DFT results

When Mg8O7N (I4/mmm, #139) (dopants far apart) is calculated with PBEsol, the minimum distance between the two nitrogen atoms is 4.243 angstrom.